We ran r2SCAN meta-GGA on Mn3As (space group Cmcm) and found that its D_calc is 6.51 g/cm3, its formation energy ΔEcp relative to the most competing phases is -2 meV per atom, its cohesion energy is 3.41 eV/atom and its total density of states (TDOS) at EF is 0.57 per eV per atom. We ran r2SCAN meta-GGA on Na2AgBiO4 (space group P2/c) and found that its D_calc is 6.57 g/cm3, its formation energy ΔEcp relative to the most competing phases is -8 meV per atom and its cohesion energy is 3.54 eV/atom.